First-principles data

Task: estimate the r2SCAN result for SSe$_4$Zn$_5$ [R3m].
Answer: density 5.07 g/cm³, decomposition energy ΔE$_d$ (compound minus competing phases) 8 meV per atom and crystal binding energy relative to isolated atoms 2.91 eV/atom